Computed values

rhombohedral Bi₂Te₃ (space group #166) by DFT-HSE06 -> calculated minimum direct energy gap 0.86 eV, calculated fundamental gap including spin–orbit effects 0.08 eV [measured: smallest direct gap = 0.18 eV, band gap = 0.15 eV (300 K)]